Calculated properties

When HfTaGa (Ima2) is calculated with DFT (r2SCAN), the computed E<sub>g</sub> is 0.00 eV.

When Y<sub>3</sub>Ag<sub>2</sub>In (P4/mmm) is calculated with LAK, the density of electronic states g(E) within roughly 0.4 eV on either side of the Fermi level is 0.683 states/eV per atom.

We ran DFT (LDA) on chalcopyrite ZnSiN<sub>2</sub> (ε<sub>biax</sub> = +3% in the (110) plane) (remark: without LO-TO splitting) and found that its maximum zone-center phonon frequency (no LO-TO splitting) is 844 cm-1.

We ran GFN1-xTB (tight binding) on CV2 (P-3m1) (+1.8% shear strain between [0001] and [1-100]) and found that its lowest ω<sub>opt</sub>(Γ) (< 0 if imaginary) is 148.1 cm-1.

When Ir<sub>3</sub>Cu (P4/mmm) is calculated with DFT (PBEsol), the density of electronic states g(E) within roughly 0.2 eV on either side of the Fermi level is 0.718 states/eV per atom, the Fermi velocity averaged over the Fermi surface is 5.248 10⁵ m/s, the polycrystalline shear modulus in the Voigt-Reuss-Hill approximation is 168.2 GPa, the modulus of elasticity (Hill average) is 427.1 GPa, the stiffness matrix element C11 is 602.6 GPa and the stiffness matrix element C12 is 150.5 GPa.

We ran WC on LuMn<sub>2</sub>Si<sub>2</sub> (I4/mmm) and found that its magnetic moment is 0.67 μB/atom.

We ran r2SCAN+D3(BJ) on BTeF (Amm2) and found that its ΔH<sub>f</sub> is -1.03 eV/atom.

We ran SevenNet-l3i5 (machine-learned potential) on TiTa2W (P4/mmm) and found that its incompressibility is 182 GPa.